DFT results

compound  case  functional  result
transition state in the aqueous cleavage of the Si-Si bond of SiH(SiH3)2-SiH3 (a cluster model of silicon) by HCl  3 further explicit waters, etchant at 1 mol/L, its parts already together, direct path with no adduct; at this point: Si-Cl forms, Si-Si breaks and H transfer  B3LYP-D4/C-PCM  r(Si–Si_leaving) 3.167 Å; magnitude of the imaginary frequency ν‡ 266 1/cm; silicon–chlorine separation along the forming bond 2.202 Å; angle between the forming bond and the leaving-group bond 163 degrees
the first intermediate in the aqueous cleavage of the Si-Si bond of SiH2(OH)-SiH3 (a cluster model of silicon) by F⁻  3 further explicit waters, etchant at 1 mol/L, associative path; at this point: adduct  B3LYP-D4/C-PCM  r(Si–Si_leaving) 2.361 Å; Si–F bond distance (new bond) 1.885 Å; angle between the newly bound group and the leaving group at the reaction center 85 degrees
the first transition state in the aqueous cleavage of the Si-Si bond of Si(SiH3)2(OH)-SiH3 (a cluster model of silicon) by OH⁻  3 further explicit waters, etchant at 1 mol/L, associative path; at this point: Si-O forms and H transfer  B3LYP-D4/C-PCM  r(Si–Si_leaving) 2.347 Å; magnitude of the imaginary frequency ν‡ 612 1/cm; silicon–oxygen separation along the forming bond 2.717 Å; angle between the forming bond and the leaving-group bond 73 degrees
third transition state in the aqueous cleavage of the Si-Si bond of SiHF-Si on an edge of a ten-atom cage cut from silicon and capped with H, as on a (100) face (a cluster model of silicon) by OH⁻  3 further explicit waters, etchant at 1 mol/L, associative path; at this point: H transfer  B3LYP-D4/C-PCM  r(Si–Si_leaving) 4.171 Å; magnitude of the imaginary frequency ν‡ 971 1/cm
third intermediate in the aqueous cleavage of the Si-Si bond of SiH(NH2)2-SiH3 (a cluster model of silicon-rich nitride) by HF2⁻  3 further explicit waters, etchant at 1 mol/L, associative path; at this point: with the bond broken and a new group on the center  B3LYP-D4/C-PCM  r(Si–Si_leaving) 4.459 Å
intermediate in the aqueous cleavage of the Si-Si bond of Si(SiH3)F2-SiH3 (a cluster model of silicon) by HF  3 further explicit waters, etchant at 1 mol/L, associative path; at this point: adduct  B3LYP-D4/C-PCM  r(Si–Si_leaving) 2.351 Å
the gas-phase addition MoO2F2 + Si2H6 → MoO(SiH3O)(SiH3)F2  -  ωB97X-D3(BJ)  Si–Si distance of the broken bond in the product 3.58 Å; product-state Si–Si bond order from Mayer analysis (bond broken in the reaction) 0.00; length of the newly formed Mo–Si bond in the product 2.54 Å; Mayer bond order of the product's new molybdenum–silicon bond 0.94; length of the newly formed Si–O bond in the product 1.66 Å; Mayer bond order of the product's new silicon–oxygen bond 0.96
intermediate in the aqueous oxidation of the Si-Si bond of SiH(OH)-SiH2 in the ring SiH(OH)(SiH2)4 (a cluster model of amorphous silicon) by peracetic acid  3 further explicit waters, etchant at 1 mol/L, multistep oxidation; at this point: adduct  B3LYP-D4/C-PCM  r(Si–Si_leaving) 2.365 Å
first transition state in the aqueous cleavage of the Si-Si bond of Si(OH)F-Si on an edge of a ten-atom cage cut from silicon and capped with H, as on a (100) face (a cluster model of silicon) by HF  3 further explicit waters, etchant at 1 mol/L, associative path; at this point: Si-F forms and 2 H transfers  B3LYP-D4/C-PCM  r(Si–Si_leaving) 2.350 Å; magnitude of the imaginary frequency ν‡ 151 1/cm; silicon–fluorine separation along the forming bond 2.269 Å; angle between the forming bond and the leaving-group bond 85 degrees